Pd at the coincidence interface of Mo(110) with O-terminated α-quartz SiO2(0001), most stable site, one solute atom per 1.19 nm², matched at 17:6 surface cells, rotated by 4.7°, SiO2 strained by -0.9% and -4.3% by DFT-r2SCAN (remark: an idealized interface, with no sites tried inside the SiO2; the partner has distorted) => shortest Pd-Mo distance from the solute 2.62 Å, shortest Pd-O distance from the solute 3.14 Å, shortest Pd-Si distance from the solute 3.49 Å, net Bader charge of the Pd solute -0.59 e, Voronoi volume of the Pd solute 17.1 Å³